Simulation summary

Within DFT-PBEsol, LaNdZr2O7 (space group Imma) is found to have an enthalpy of formation of -3.6 eV per atom.